First-principles data

rVV10 gives GeGa2Te4 (space group R-3m, no. 166) a density of states within about 0.2 eV of the Fermi level of 0.430 states/eV per atom.